Calculated properties

Calculations on the P_N–Ca_Ga pair in wurtzite GaN (P6_3mc, #186) (net magnetization 0 μB (q = +1), 1 μB (q = 0), metastable geometry for q = +1) with DD-r²SCAN (remark: it has rearranged away from the named sites; such values missed their lab check) yield a Franck–Condon relaxation energy in charge state 0 after a vertical transition from charge state +1 of 2.94 eV. With HSE06 on r²SCAN+rVV10 geometries, we obtain for beryllium-doped HfO2, monoclinic P21/c polymorph, 3.12% cation-site substitution, 1.56% of O sites vacant as compensation (coherent with the (001) plane of the polar phase at +2% biaxial strain, in its own most stable orientation, one SQS supercell (Hf31BeO63)) (remark: not checked against measurements) an offset of the highest occupied level from that of the polar Pca2_1 film, aligned at the anions of -0.05 eV and a ΔE_CBM vs polar Pca21 film (anion alignment) of 0.03 eV. Calculations on the reaction Al(CH3)2Cl* → Al(CH3)2* + Cl* on Al-terminated θ-CuAl2(001) precovered with 2.2 Me-amd per nm² (1.83 nm² cell, Me-amd: N,N'-dimethylacetamidinate) with r²SCAN+rVV10//rev-vdW-DF2 (remark: the same calculation in rev-vdW-DF2 missed its lab check on clean surfaces' barriers; the layer has a lower arrangement that the search missed; counts from the reactant's rearranged layer; the top may be too high, as its layer is in a higher form than the reactant's; the clean surface's cell may differ in width) yield a difference in gas-referenced transition-state energy between the covered and clean surfaces (covered − clean) of -0.35 eV. With PBEsol ΔSCF on r²SCAN+rVV10 geometries, we obtain for a Cl atom (in Cl3OW; bonded to W, and to 2 Mo of the surface) of reacted WOCl4 (split into Cl3OW (on Mo) and Cl (on Mo)) on Mo(110) (clean surface) (at a coverage of 0.89/nm²) (remark: not checked against measurements; other products may be lower) a BE(Cl 2p3/2) + Φ(adsorbate-free surface) − BE(Cl 2p3/2, Cl bonded to W in WOCl4 gas) of -1.47 eV.